DFT results

CoNi2B [P1] by PBEsol (remark: doubtful: the cells may differ in a second way, such as a distortion that only some of them made, so their differences needn't come from the stated change) => formation energy referenced to the I4̄2m phases of Ni₃B and Co₃B 30.83 meV atom⁻¹